First-principles data

Within harmonic transition-state theory on r2SCAN+rVV10//rev-vdW-DF2, SiH3F* ⟶ SiH3* + F* at the Ni-terminated (100) facet of δ-phase Ni2Si (lattice constants b < a < c) (remark: the same calculation in rev-vdW-DF2 missed its lab check on barriers; it probably has a faster way to split; only an estimate, as no saddle converged) is found to have a log10 of the forward rate constant in s⁻¹ (200 °C) of 3.0, a log10 of the forward rate constant in s⁻¹ (300 °C) of 4.6, a log10 of the forward rate constant in s⁻¹ (400 °C) of 5.8, a log10 of the backward rate constant in s⁻¹ (300 °C, per site at unit coverages) of 6.4 and a log10 of the reaction probability per collision from the gas (300 °C) of 0.0.
The Ga_C defect in 4H-CSi (4H structure, defect on C_h with net charge +2 and 3 unpaired electrons) was studied in DFT (PBEsol) (remark: its small supercell probably lowers the symmetry; from a small supercell, whose images affect the defect strongly), where its on-site force constant of Ga (softest direction) equals 14.6 eV/Å², its on-site force constant of Ga (intermediate direction) equals 14.9 eV/Å² and its on-site force constant of Ga (stiffest direction) equals 15.0 eV/Å².
Within rev-vdW-DF2, an ordered monolayer of the amine C8H19N (R-NH2 → RNH2*, R = octyl) on pristine TiN(100) (surface density 3.2 molecules per nm², 2 in each cell) (remark: this kind of calculation missed its lab check; such changes were mostly too negative) is found to have a change in work function on coating of -1.44 eV.
The reaction O-HfCl3* + NH3 → O-HfCl2(NH2)* + HCl (co-reactant's ligand exchange; following O-H* + HfCl4 → O-HfCl3* + HCl; the grafted Hf is bonded to one O and one OH of the surface) on α-cristobalite SiO2(101) surface with a single-silanol density of 4.9 nm⁻² (1.63 nm² slab cell) was studied in r2SCAN+rVV10 (remark: the saddle may be that of another motion), where its Bader charge of the reacting Hf atom at the transition state equals 2.57 e, its Bader charge of the reacting Cl atom at the transition state equals -0.28 e, its Bader charge of the reacting N atom at the transition state equals -1.35 e and its Bader charge of the reacting H atom at the transition state equals 0.31 e.